Simulation summary

| crystal | space group | case | theory | result | expt. |
|---|---|---|---|---|---|
| HfTiO4 | P2/c | (011) surface | r2SCAN meta-GGA | surface energy 1.43 J/m2 | - |
| Rh2Si | Fm-3m | (111) surface | r2SCAN meta-GGA | surface energy 1.88 J/m2 | - |
| Zn2SiAs5 | I-42m | - | r2SCAN meta-GGA | volume 22.6 Å³/atom | - |
| orthorhombic CuTaWSe4 | Pmn21, No. 31 | temperature: 600, bands: hse06, carriers: holes, doping: 19 | phonons at Γ and the response to a field (r2SCAN) | static permittivity, as AMSET was given it 13.8; polar phonon's effective energy 17 meV | - |
| CaIrO3-type Ga2O3 | Cmcm, No. 63 | non-spin-polarized | r2SCAN+U | density 6.75 g/cm³ | Ga2O3 (α (corundum), R-3c): density = 6.4762 g/cm³ (297 K, X-ray density) |
| orthorhombic TiSn2O4 | Pbam, No. 55 | - | r2SCAN+rVV10 | bulk modulus 68 GPa | - |
| orthorhombic Cs3CdGaO4 | P212121, No. 19 | - | HSE06 hybrid DFT | volume 22.8 Å³/atom | - |
| cubic Ti6PtPb | Pm-3, No. 200 | - | anisotropic Eliashberg theory in PBEsol | superconducting temperature by anisotropic Eliashberg theory 6.6 K | - |